DFT results

* Y₅SiS₅ (C2/m): r²SCAN shear modulus of elasticity 49.0 GPa, E 120 GPa, Poisson ratio 0.23, crystallographic density Dx 3.99 g/cc, B 73.3 GPa, universal anisotropy index A^U 0.61
* Ag₂Mn₂Fe(PO₄)₃ (C2): r²SCAN+U Pugh's ratio B/G 2.82, longitudinal speed of sound 6.14 km s⁻¹, transverse speed of sound 3.01 km s⁻¹, average sound velocity 3.38 km s⁻¹, θD 446 K, κph,min 1.3 W m⁻¹ K⁻¹
* PtInSb (F4̄3m): r²SCAN platinum 5d occupation number per atom 9.0, normalized first moment of the occupied Pt 5d projected density of states about EF -4.07 eV, indium 5s occupation number per atom 1.2, normalized first moment of the occupied In 5s projected density of states about EF -6.12 eV, indium 5p occupation number per atom 1.9, antimony 5s occupation number per atom 1.6
* K₃BiTe₃ (P2₁3): r²SCAN+rVV10 distance to the convex hull 0.0 meV/atom, cohesive energy 2.78 eV atom⁻¹, crystallographic density Dx 4.34 g/cc, formation energy E_f calculated with spin–orbit coupling (SOC) -0.926 eV atom⁻¹